DFT results

compound, symmetry, system, theory, remark, result
LaPb2TaO6, R-3, +1.2% shear strain between [11-20] and [0001], SevenNet-l3i5+D3(BJ) (machine-learned potential), -, energy difference ΔE with respect to the unstrained lattice 0.293 meV per atom; shearing stress (τ) 0.512 GPa
S3 Se5 W4, "P3m1, trigonal", +0.75% uniaxial deformation along [0001], r²SCAN+rVV10, -, energy difference ΔE with respect to the unstrained lattice 0.118 meV per atom; σ_uniaxial (tensile > 0) 0.334 GPa
Al1 N5 Sc4, "Immm, orthorhombic", "+4.5% (001) biaxial strain, out-of-plane dimension fixed", PBEsol, -, energy difference ΔE with respect to the unstrained lattice 65.53 meV per atom; average of the two in-plane principal stresses (tension taken as positive) 20.11 GPa
Mo1 O12 W3, "Pmm2, orthorhombic", -1.5% isotropic strain within the (001) plane, PET-OMat-S (machine-learned potential), -, energy difference ΔE with respect to the unstrained lattice 9.019 meV per atom; average of the two in-plane principal stresses (tension taken as positive) -6.754 GPa
Sn2HgSeTe2, P-3m1, -0.5% biaxial strain in the (0001) plane, PBE, doubtful, energy difference ΔE with respect to the unstrained lattice 0.418 meV per atom
Cr3 Ga2 V3, "Pmm2, orthorhombic", sheared by +1.12% between the [001] and [010] axes, PET-OMat-S (machine-learned potential), -, energy difference ΔE with respect to the unstrained lattice 0.422 meV per atom; shearing stress (τ) 0.865 GPa
Cd6 S3 Se2 Te1, "P31m, trigonal", -3% uniaxial deformation along [11̄00], PET-OMAD-S (machine-learned potential), -, energy difference ΔE with respect to the unstrained lattice 3.583 meV per atom; σ_uniaxial (tensile > 0) -1.370 GPa
Hf1 O4 Zr1, "Pmmn, orthorhombic", -1% isotropic strain within the (001) plane, PBEsol, -, energy difference ΔE with respect to the unstrained lattice 4.414 meV per atom; average of the two in-plane principal stresses (tension taken as positive) -6.126 GPa
Al1 Co1 Mn1 Si1, "F4̄3m, cubic", "under uniaxial strain of +1.5% in the [111] direction, other dimensions fixed", PET-OMat-S (machine-learned potential), -, energy difference ΔE with respect to the unstrained lattice 2.490 meV per atom; σ_uniaxial (tensile > 0) 4.588 GPa
Ga8 Se7 Te1, "P3m1, trigonal", -2.4% isotropic strain within the (0001) plane, PET-OMat-S+D3(BJ) (machine-learned potential), -, energy difference ΔE with respect to the unstrained lattice 10.06 meV per atom; average of the two in-plane principal stresses (tension taken as positive) -2.784 GPa
Hf2 S8 Sn1 Ti1, "Cm, monoclinic", +3% isotropic strain within the (100) plane, MACE-MPA-0+D3(BJ) (machine-learned potential), -, energy difference ΔE with respect to the unstrained lattice 18.60 meV per atom; average of the two in-plane principal stresses (tension taken as positive) 4.483 GPa
S3 Sb2, -, "2D form, +0.75% in-plane biaxial strain", PBEsol, -, energy difference ΔE with respect to the unstrained lattice 0.198 meV per atom; average in-plane stress (tensile positive) 0.261 N/m
Al2 As3 Ga1, "I4̄m2, tetragonal", "+2% (001) biaxial strain, out-of-plane dimension fixed", PBE, -, energy difference ΔE with respect to the unstrained lattice 8.187 meV per atom; average of the two in-plane principal stresses (tension taken as positive) 2.727 GPa
RuFe2Pt, P4/mmm, +0.8% uniaxial strain along [110], PET-OMat-S (machine-learned potential), -, energy difference ΔE with respect to the unstrained lattice 0.515 meV per atom; σ_uniaxial (tensile > 0) 1.586 GPa
Co1 Ni1 Si3 Ti1, "R3m, rhombohedral", +2% isotropic strain within the (0001) plane, PET-OMat-S (machine-learned potential), -, energy difference ΔE with respect to the unstrained lattice 8.147 meV per atom; average of the two in-plane principal stresses (tension taken as positive) 4.489 GPa
As1 Bi1 F12 Li2, "P1̄, triclinic", -0.8% isotropic strain within the (001) plane, PBE, -, energy difference ΔE with respect to the unstrained lattice 0.203 meV per atom; average of the two in-plane principal stresses (tension taken as positive) -0.282 GPa
Ni1 Pd1, "P3̄m1, trigonal", -1% isotropic strain within the (0001) plane, MEAM (force field), -, energy difference ΔE with respect to the unstrained lattice 3.155 meV per atom; average of the two in-plane principal stresses (tension taken as positive) -3.976 GPa
Bi1 In3 O6, "R3, rhombohedral", +1.2% isotropic strain within the (112̄0) plane, MACE-MPA-0 (machine-learned potential), -, energy difference ΔE with respect to the unstrained lattice 2.189 meV per atom; average of the two in-plane principal stresses (tension taken as positive) 2.058 GPa
Al1 Ga3 O6, "Cm, monoclinic", "under uniaxial strain of +2% in the [010] direction, other dimensions fixed", PET-OMat-S+D3(BJ) (machine-learned potential), -, energy difference ΔE with respect to the unstrained lattice 4.233 meV per atom; σ_uniaxial (tensile > 0) 6.431 GPa
Ca1 O12 Pb1 Sb4, "P3̄1m, trigonal", +1% uniaxial deformation along [11̄00], PBEsol, -, energy difference ΔE with respect to the unstrained lattice 0.609 meV per atom; σ_uniaxial (tensile > 0) 1.656 GPa
In1 Sb1 Se1 Te2, -, "2D form, -0.5% in-plane biaxial strain", PET-OMat-S (machine-learned potential), -, energy difference ΔE with respect to the unstrained lattice 0.379 meV per atom; average in-plane stress (tensile positive) -0.397 N/m
Cu1 Fe1 La4 O8, "Cmmm, orthorhombic", -0.8% isotropic strain within the (010) plane, PET-OMat-S (machine-learned potential), -, energy difference ΔE with respect to the unstrained lattice 1.618 meV per atom; average of the two in-plane principal stresses (tension taken as positive) -2.178 GPa
Ge1 N4 Pb2 Si1, "P3m1, trigonal", -1% isotropic strain within the (0001) plane, PET-OMat-S+D3(BJ) (machine-learned potential), -, energy difference ΔE with respect to the unstrained lattice 3.026 meV per atom; average of the two in-plane principal stresses (tension taken as positive) -3.174 GPa
O5 Ta2, "Cmmm, orthorhombic", "-1.5% (010) biaxial strain, out-of-plane dimension fixed", PET-MAD-S 1.6 (machine-learned potential), -, energy difference ΔE with respect to the unstrained lattice 11.37 meV per atom; average of the two in-plane principal stresses (tension taken as positive) -9.131 GPa
C2 F1 V3, "P4̄m2, tetragonal", +2.4% isotropic strain within the (001) plane, PBE, doubtful, energy difference ΔE with respect to the unstrained lattice 11.14 meV per atom
ilmenite-type MgSnO3, R-3, -0.5% biaxial strain in the (0001) plane, SevenNet-0+D3(BJ) (machine-learned potential), -, energy difference ΔE with respect to the unstrained lattice 0.548 meV per atom; average of the two in-plane principal stresses (tension taken as positive) -1.542 GPa
2H-SiC, -, +0.75% isotropic strain within the (0001) plane, GFN1-xTB (tight binding), -, energy difference ΔE with respect to the unstrained lattice 1.922 meV per atom; average of the two in-plane principal stresses (tension taken as positive) 3.578 GPa
O9 Pb3 Ti1 Zr2, "Cm, monoclinic", +1.5% uniaxial deformation along [001], PBE, -, energy difference ΔE with respect to the unstrained lattice 1.234 meV per atom; σ_uniaxial (tensile > 0) 1.836 GPa
In6PAs5, Cm, -1.5% biaxial strain in the (100) plane, r2SCAN, -, energy difference ΔE with respect to the unstrained lattice 3.323 meV per atom; average of the two in-plane principal stresses (tension taken as positive) -1.283 GPa
Pb1 S1 Sn1 Te1, "C2/m, monoclinic", "under uniaxial strain of +1% in the [010] direction, other dimensions fixed", PET-MAD-S 1.6 (machine-learned potential), -, energy difference ΔE with respect to the unstrained lattice 0.663 meV per atom; σ_uniaxial (tensile > 0) 0.726 GPa
Ge3 Sn1, "P3̄m1, trigonal", +1.6% isotropic strain within the (0001) plane, PET-OMat-S (machine-learned potential), -, energy difference ΔE with respect to the unstrained lattice 4.946 meV per atom; average of the two in-plane principal stresses (tension taken as positive) 1.791 GPa
Bi2Te, P-3m1, +0.75% biaxial strain in the (0001) plane, SevenNet-l3i5 (machine-learned potential), -, energy difference ΔE with respect to the unstrained lattice 0.599 meV per atom; average of the two in-plane principal stresses (tension taken as positive) 0.354 GPa